Computed values

Crystal; Space group; Theory; Calculated smallest vertical gap relative to the band gap Eg, both from DD-RSH-CAM [eV]
LiPO3 (lithium metaphosphate); I-42d; DD-RSH-CAM; 0.10